Calculated properties

Task: estimate the HSE06 (partly with r2SCAN force constants) + T-matrix and Boltzmann transport result for W replacing Si (WSi) in 4H-carborundum (P63mc, #186) (1×10²⁰ cm⁻³ neutral defects on silicon k sites in 4H, 2 unpaired spins each) (remark: the same calculation in r2SCAN missed its lab check; leaves out scattering by the defect's spin or reorientation; from a small supercell, whose images affect the defect strongly).
Answer: average rate of phonon scattering by defects at 2 THz from bond-stiffness changes alone 0.23 ns⁻¹, average rate of phonon scattering by defects at 3 THz from bond-stiffness changes alone 1.4 ns⁻¹, average rate of phonon scattering by defects at 4 THz from bond-stiffness changes alone 7.2 ns⁻¹, average rate of phonon scattering by defects at 6 THz from bond-stiffness changes alone 120 ns⁻¹, average rate of phonon scattering by defects at 8 THz from bond-stiffness changes alone 120 ns⁻¹ and average rate of phonon scattering by defects at 12 THz from bond-stiffness changes alone 49 ns⁻¹

Task: estimate the PBEsol (partly with r2SCAN force constants) + T-matrix and Boltzmann transport result for Cu replacing Ga (CuGa) in gallium monoarsenide (1×10²⁰ cm⁻³ of defects in the -2 charge state, neglecting phonon-carrier scattering) (remark: the same calculation in r2SCAN missed its lab check on dopants that give free carriers; the defect's scattering is probably a little low; the change in the bonds probably reaches beyond the atoms calculated).
Answer: average rate of phonon scattering by defects at 0.5 THz from bond-stiffness changes alone 0.013 ns⁻¹, average rate of phonon scattering by defects at 1 THz from bond-stiffness changes alone 0.29 ns⁻¹, average rate of phonon scattering by defects at 1.5 THz from bond-stiffness changes alone 3.5 ns⁻¹, average rate of phonon scattering by defects at 2 THz from bond-stiffness changes alone 16 ns⁻¹, average rate of phonon scattering by defects at 3 THz from bond-stiffness changes alone 33 ns⁻¹ and average rate of phonon scattering by defects at 4 THz from bond-stiffness changes alone 2.3 ns⁻¹

Task: estimate the r2SCAN + T-matrix and Boltzmann transport result for interstitial Fe (Fe_i) in carbon (Fd-3m, #227) (charge state -1, 1 unpaired electron, free-carrier scattering neglected, defect concentration 1 × 10²⁰ cm⁻³) (remark: this method missed its lab check on dopants that give free carriers; leaves out scattering by the defect's spin or reorientation; rough, as its spin state depends on the k-points).
Answer: average rate of phonon scattering by defects at 4 THz from bond-stiffness changes alone 41 ns⁻¹, average rate of phonon scattering by defects at 6 THz from bond-stiffness changes alone 590 ns⁻¹, average rate of phonon scattering by defects at 8 THz from bond-stiffness changes alone 140 ns⁻¹, average rate of phonon scattering by defects at 12 THz from bond-stiffness changes alone 150 ns⁻¹, average rate of phonon scattering by defects at 16 THz from bond-stiffness changes alone 260 ns⁻¹ and average rate of phonon scattering by defects at 24 THz from bond-stiffness changes alone 210 ns⁻¹

Q: What does PBEsol (partly with r2SCAN force constants) + T-matrix and Boltzmann transport give for interstitial F (F_i) in boron nitride (F-43m, #216) (1×10²⁰ cm⁻³ of defects in the -1 charge state, neglecting phonon-carrier scattering) (remark: the same calculation in r2SCAN missed its lab check on dopants that give free carriers; the defect's scattering is probably a little low)?
A: The average rate of phonon scattering by defects at 3 THz from bond-stiffness changes alone is 0.50 ns⁻¹, the average rate of phonon scattering by defects at 4 THz from bond-stiffness changes alone is 1.7 ns⁻¹, the average rate of phonon scattering by defects at 6 THz from bond-stiffness changes alone is 9.5 ns⁻¹, the average rate of phonon scattering by defects at 8 THz from bond-stiffness changes alone is 34 ns⁻¹, the average rate of phonon scattering by defects at 12 THz from bond-stiffness changes alone is 280 ns⁻¹ and the average rate of phonon scattering by defects at 16 THz from bond-stiffness changes alone is 200 ns⁻¹.

Q: What does r2SCAN + T-matrix and Boltzmann transport give for Ni on a lattice site (NiSi) in elemental silicon (charge q = 0, n_def = 1×10²⁰ cm⁻³) (remark: this method missed its lab check; the change in the bonds probably reaches beyond the atoms calculated; rough, as its electronic state depends on the k-points; rough, as an atom is too loosely held to be harmonic)?
A: The average rate of phonon scattering by defects at 1 THz from bond-stiffness changes alone is 130 ns⁻¹, the average rate of phonon scattering by defects at 1.5 THz from bond-stiffness changes alone is 230 ns⁻¹, the average rate of phonon scattering by defects at 2 THz from bond-stiffness changes alone is 69 ns⁻¹, the average rate of phonon scattering by defects at 3 THz from bond-stiffness changes alone is 140 ns⁻¹, the average rate of phonon scattering by defects at 4 THz from bond-stiffness changes alone is 110 ns⁻¹ and the average rate of phonon scattering by defects at 6 THz from bond-stiffness changes alone is 110 ns⁻¹.

Q: What does r2SCAN + T-matrix and Boltzmann transport give for Ti replacing Ga (TiGa) in beta-gallia (C2/m, #12) (octahedrally coordinated Ga site, q = +1, defect density 1e20 cm⁻³, without phonon-carrier scattering) (remark: this method missed its lab check on dopants that give free carriers; the defect's scattering is probably a little low; the change in the bonds probably reaches beyond the atoms calculated)?
A: The average rate of phonon scattering by defects at 1.5 THz from bond-stiffness changes alone is 0.31 ns⁻¹, the average rate of phonon scattering by defects at 2 THz from bond-stiffness changes alone is 1.4 ns⁻¹, the average rate of phonon scattering by defects at 3 THz from bond-stiffness changes alone is 10 ns⁻¹, the average rate of phonon scattering by defects at 4 THz from bond-stiffness changes alone is 39 ns⁻¹ and the average rate of phonon scattering by defects at 6 THz from bond-stiffness changes alone is 26 ns⁻¹.

Task: estimate the PBEsol (partly with r2SCAN force constants) + T-matrix and Boltzmann transport result for Mn replacing Al (MnAl) in α-aluminium oxide (q = -1, S = 5/2, without phonon–carrier scattering, n_def = 1×10²⁰ cm⁻³) (remark: the same calculation in r2SCAN missed its lab check on dopants that give free carriers; the defect's scattering is probably a little low; leaves out scattering by the defect's spin or reorientation).
Answer: average rate of phonon scattering by defects at 2 THz from bond-stiffness changes alone 0.22 ns⁻¹, average rate of phonon scattering by defects at 3 THz from bond-stiffness changes alone 1.2 ns⁻¹, average rate of phonon scattering by defects at 4 THz from bond-stiffness changes alone 4.4 ns⁻¹, average rate of phonon scattering by defects at 6 THz from bond-stiffness changes alone 61 ns⁻¹, average rate of phonon scattering by defects at 8 THz from bond-stiffness changes alone 89 ns⁻¹ and average rate of phonon scattering by defects at 12 THz from bond-stiffness changes alone 110 ns⁻¹

Task: estimate the PBEsol (partly with r2SCAN force constants) + T-matrix and Boltzmann transport result for O replacing P (OP) in indium monophosphide (charge-neutral paramagnetic centers with 1 unpaired electron, N_def = 1×10^20 cm^-3) (remark: the same calculation in r2SCAN missed its lab check; leaves out scattering by the defect's spin or reorientation).
Answer: average rate of phonon scattering by defects at 0.5 THz from bond-stiffness changes alone 0.016 ns⁻¹, average rate of phonon scattering by defects at 1 THz from bond-stiffness changes alone 0.48 ns⁻¹, average rate of phonon scattering by defects at 1.5 THz from bond-stiffness changes alone 6.1 ns⁻¹, average rate of phonon scattering by defects at 2 THz from bond-stiffness changes alone 33 ns⁻¹ and average rate of phonon scattering by defects at 3 THz from bond-stiffness changes alone 1.3 ns⁻¹

Task: estimate the HSE06 (partly with r2SCAN force constants) + T-matrix and Boltzmann transport result for S on N's site in wurtzite AlN (P63mc) (charge +1, no free-carrier scattering, 1e20 defects/cm³) (remark: the same calculation in r2SCAN missed its lab check on dopants that give free carriers; the defect's scattering is probably a little low).
Answer: average rate of phonon scattering by defects at 2 THz from bond-stiffness changes alone 0.13 ns⁻¹, average rate of phonon scattering by defects at 3 THz from bond-stiffness changes alone 0.84 ns⁻¹, average rate of phonon scattering by defects at 4 THz from bond-stiffness changes alone 3.7 ns⁻¹, average rate of phonon scattering by defects at 6 THz from bond-stiffness changes alone 94 ns⁻¹, average rate of phonon scattering by defects at 8 THz from bond-stiffness changes alone 91 ns⁻¹ and average rate of phonon scattering by defects at 12 THz from bond-stiffness changes alone 61 ns⁻¹

Q: What does HSE06 (partly with r2SCAN force constants) + T-matrix and Boltzmann transport give for In replacing Mg (InMg) in magnesium monoxide (1×10²⁰ cm⁻³ of defects in the +1 charge state, neglecting phonon-carrier scattering) (remark: the same calculation in r2SCAN missed its lab check on dopants that give free carriers; the defect's scattering is probably a little low)?
A: The average rate of phonon scattering by defects at 2 THz from bond-stiffness changes alone is 0.051 ns⁻¹, the average rate of phonon scattering by defects at 3 THz from bond-stiffness changes alone is 0.30 ns⁻¹, the average rate of phonon scattering by defects at 4 THz from bond-stiffness changes alone is 1.1 ns⁻¹, the average rate of phonon scattering by defects at 6 THz from bond-stiffness changes alone is 5.8 ns⁻¹, the average rate of phonon scattering by defects at 8 THz from bond-stiffness changes alone is 26 ns⁻¹ and the average rate of phonon scattering by defects at 12 THz from bond-stiffness changes alone is 150 ns⁻¹.

Q: What does r2SCAN + T-matrix and Boltzmann transport give for Er on In's site in bixbyite In2O3 (Ia-3) (C2-symmetric In site, neutral, 1e20 defects/cm³) (remark: this method missed its lab check)?
A: The average rate of phonon scattering by defects at 0.5 THz from bond-stiffness changes alone is 0.0017 ns⁻¹, the average rate of phonon scattering by defects at 1 THz from bond-stiffness changes alone is 0.026 ns⁻¹, the average rate of phonon scattering by defects at 1.5 THz from bond-stiffness changes alone is 0.14 ns⁻¹, the average rate of phonon scattering by defects at 2 THz from bond-stiffness changes alone is 0.53 ns⁻¹, the average rate of phonon scattering by defects at 3 THz from bond-stiffness changes alone is 3.4 ns⁻¹ and the average rate of phonon scattering by defects at 4 THz from bond-stiffness changes alone is 3.9 ns⁻¹.

Task: estimate the HSE06 (partly with r2SCAN force constants) + T-matrix and Boltzmann transport result for B replacing Al (BAl) in zinc-blende aluminum monophosphide (F-43m, #216) (charge q = 0, n_def = 1×10²⁰ cm⁻³) (remark: the same calculation in r2SCAN missed its lab check).
Answer: average rate of phonon scattering by defects at 1 THz from bond-stiffness changes alone 0.043 ns⁻¹, average rate of phonon scattering by defects at 1.5 THz from bond-stiffness changes alone 0.24 ns⁻¹, average rate of phonon scattering by defects at 2 THz from bond-stiffness changes alone 0.95 ns⁻¹, average rate of phonon scattering by defects at 3 THz from bond-stiffness changes alone 8.6 ns⁻¹, average rate of phonon scattering by defects at 4 THz from bond-stiffness changes alone 41 ns⁻¹ and average rate of phonon scattering by defects at 6 THz from bond-stiffness changes alone 94 ns⁻¹

Q: What does HSE06 (partly with r2SCAN force constants) + T-matrix and Boltzmann transport give for Sb on Si's site in zinc-blende GeSi (F-43m) (ordered model, charge +1, no free-carrier scattering, 1e20 defects/cm³) (remark: the same calculation in r2SCAN missed its lab check on dopants that give free carriers; the real, disordered material conducts heat much less well)?
A: The average rate of phonon scattering by defects at 0.5 THz from bond-stiffness changes alone is 0.00067 ns⁻¹, the average rate of phonon scattering by defects at 1 THz from bond-stiffness changes alone is 0.013 ns⁻¹, the average rate of phonon scattering by defects at 1.5 THz from bond-stiffness changes alone is 0.10 ns⁻¹, the average rate of phonon scattering by defects at 2 THz from bond-stiffness changes alone is 0.66 ns⁻¹, the average rate of phonon scattering by defects at 3 THz from bond-stiffness changes alone is 22 ns⁻¹ and the average rate of phonon scattering by defects at 4 THz from bond-stiffness changes alone is 11 ns⁻¹.

Task: estimate the PBEsol (partly with r2SCAN force constants) + T-matrix and Boltzmann transport result for Ge replacing As (GeAs) in indium monoarsenide (1×10²⁰ cm⁻³ of defects in the -1 charge state, neglecting phonon-carrier scattering) (remark: the same calculation in r2SCAN missed its lab check on dopants that give free carriers; the defect's scattering is probably a little low; the change in the bonds probably reaches beyond the atoms calculated; the host's gap nearly or wholly closes in this functional).
Answer: average rate of phonon scattering by defects at 0.5 THz from bond-stiffness changes alone 0.016 ns⁻¹, average rate of phonon scattering by defects at 1 THz from bond-stiffness changes alone 0.93 ns⁻¹, average rate of phonon scattering by defects at 1.5 THz from bond-stiffness changes alone 26 ns⁻¹ and average rate of phonon scattering by defects at 2 THz from bond-stiffness changes alone 18 ns⁻¹

Task: estimate the r2SCAN + T-matrix and Boltzmann transport result for Si replacing Zn (SiZn) in zinc monoxide (1×10²⁰ cm⁻³ of defects in the +2 charge state, neglecting phonon-carrier scattering) (remark: this method missed its lab check on dopants that give free carriers; the defect's scattering is probably a little low).
Answer: average rate of phonon scattering by defects at 1.5 THz from bond-stiffness changes alone 1.7 ns⁻¹, average rate of phonon scattering by defects at 2 THz from bond-stiffness changes alone 5.7 ns⁻¹, average rate of phonon scattering by defects at 3 THz from bond-stiffness changes alone 64 ns⁻¹ and average rate of phonon scattering by defects at 4 THz from bond-stiffness changes alone 74 ns⁻¹

Task: estimate the r2SCAN + T-matrix and Boltzmann transport result for P replacing O (PO) in IGZO (R3m, #160) (ordered cell, site: O (nearest neighbors 3 Ga, 1 Zn), charge state: +1, P off-site after relaxation, defect conc.: 1e20 cm^-3, carrier scattering excluded) (remark: this method missed its lab check on dopants that give free carriers; the defect's scattering is probably a little low; the real, disordered material conducts heat much less well).
Answer: average rate of phonon scattering by defects at 0.5 THz from bond-stiffness changes alone 0.039 ns⁻¹, average rate of phonon scattering by defects at 1 THz from bond-stiffness changes alone 0.78 ns⁻¹, average rate of phonon scattering by defects at 1.5 THz from bond-stiffness changes alone 5.6 ns⁻¹, average rate of phonon scattering by defects at 2 THz from bond-stiffness changes alone 40 ns⁻¹, average rate of phonon scattering by defects at 3 THz from bond-stiffness changes alone 71 ns⁻¹ and average rate of phonon scattering by defects at 4 THz from bond-stiffness changes alone 110 ns⁻¹